Simulation summary

According to PBE, an AuCd2CuPb2(110) slab (space group F222) (4.8 Å thin film) has a surface energy σ of 0.5 J m-2. At the PBE+D3(BJ) level, a two-dimensional crystal of HfS4Zr (space group C2/m) (number of layers: 1) shows an ionisation energy of 6.4 eV. According to MACE-MPA-0 (machine-learned potential), C2Li3NaO6 (space group C2/m) has a formation energy from the elements of -1.9 eV atom⁻¹. At the PBE level, neutral oxygen in an interstitial position (O_i) in A7 Sb (32-atom simulation cell, with respect to the elemental phases) (remark: doubtful: it includes the strain energy of another functional's geometry) shows a ΔE_f of -0.2 eV. According to PBEsol, Ge4NbRe (space group C2/m) has a formation energy from the elements of -0.2 eV atom⁻¹. At the PBE+D3(BJ) level, a two-dimensional crystal of GaIn5Se6 (space group Cm) (2-layer stack) shows an average distance from each atom to its closest neighbor of 2.598 angstrom, a thickness d from the bottommost to the topmost atom of 13.55 angstrom and a mean interlayer distance of 8.264 angstrom. According to PBEsol, a GeNiPdSi(100) slab (space group Pmn2_1) (10.3 Å thin film) has an electronic DOS in a window of about ±0.2 eV centered on the Fermi energy of 0.362 states/eV per atom. According to PBE, Te substituting for I in Rb3CsCl3I (space group Pm-3m) (1 in 4) has an a-axis length of 7.045 angstrom, a ⟨d_NN⟩ (dopant site, 6-fold coordination) of 3.539 angstrom and a per-atom volume change ΔV/V_0 of 0.188 %. At the MACE-MPA-0 (machine-learned potential) level, a wurtzite CdS(11-20) slab (4.2 Å thin film) shows a surface energy σ of 0.2 J m-2. At the PBEsol level, CsCl-type RuSi (space group Pm-3m) shows an a-axis length of 2.910 angstrom. When RuSi (Pm-3m) is measured, a = 2.9 Å (α, CsCl type). At the r2SCAN+D3(BJ) level, a sheet of BiSb3Se2Te4 (space group Cm) (2 layers) (remark: doubtful) shows an E_vac − E_CBM of 4.3 eV. At the PET-MAD-S 1.6 (machine-learned potential) level, NbP2Ta (space group Imm2) shows a bulk elastic modulus of 170 GPa. According to PET-OMat-S (machine-learned potential), an Ag7Ca2(001) slab (space group Cmcm) (14.3 Å thin film) has a surface energy σ of 0.7 J m-2. According to HSE06, a two-dimensional crystal of Sb4Se3Te3 (space group C2/m) (number of layers: 1) has a calculated band-gap energy of 1.0 eV. As measured, bulk Sb2Se1.5Te1.5 (alloy) has an optical gap of 0.09 eV (optical properties). At the mBJ level, GeN8Si2SnZr2 (space group Pm) shows an effective mass of electrons of 0.93 m_0. At the LDA level, a C8Rb(10-10) slab (space group P6/mmm) (17.1 Å thin film) shows a surface energy σ of 3.0 J m-2. According to LDA, the (110) surface of HfZr2CN2 (space group I4mm) (4.6 Å film) has an electron work function of 2.6 eV. According to r2SCAN+D3(BJ), an AlGaN6Sc4(010) slab (space group C2/m) (4.6 Å thin film) has a surface energy σ of 3.5 J m-2. At the PBE+D3(BJ) level, C12Li (space group P6/mmm) shows an a-axis length of 4.286 angstrom, a lattice parameter c of 6.961 angstrom, a theoretical density of 2.266 g/cm^3, an average distance from each atom to its closest neighbor of 1.498 angstrom and a mean interlayer distance of 6.961 angstrom. In the lab, it shows a = 4.288, c = 7.065 Å (second-stage graphite intercalation compound). According to MACE-MPA-0 (machine-learned potential), Ag2In3 (space group P-3m1) has an atomic volume of 24 A^3/atom. At the PBE+D3(BJ) level, a neutral molybdenum vacancy defect (Vac_Mo) in MoSe2Te2W (space group P3m1) (24-atom supercell) (remark: doubtful: the moment doesn't fit the electron count, so bands are partly filled on this k-mesh) shows a calculated ε(lowest unoccupied) − ε(highest occupied) of 0.000 eV. According to vdW-DF-C09, an AlCaLaO4(100) slab (space group I4mm) (5.6 Å thin film) has a calculated band-gap energy of 2.2 eV. According to PBEsol, NiAs-type VP (space group P63/mmc) has a formation energy from the elements of -0.9 eV atom⁻¹. When VP (P63/mmc) is measured, the formation enthalpy is -255.2 kJ/mol (298 K). According to PBEsol, a sulfur dopant on a nitrogen site (S_N) (site 1 of 5) in CHfN5Zr5 (space group P3m1) (1 out of 15) has an a-axis length of 3.253 angstrom, a lattice parameter c of 15.95 angstrom, a ⟨d_NN⟩ (dopant site, 6-fold coordination) of 2.491 angstrom and a per-atom volume change ΔV/V_0 of 2.548 %.